DFT-PBEsol predicts that a (100) thin film of K2NaScF6 (thickness ≈ 12 Å, H substituted for the outermost F) has a thickness between the outermost atoms of 11.26 Å and a nearest-neighbor distance between a substituted site and the rest of the film of 1.904 Å.
DFT-r2SCAN predicts that In6GaBi (space group No. 123) has a DOS within ~0.4 eV of EF of 0.444 states/eV per atom.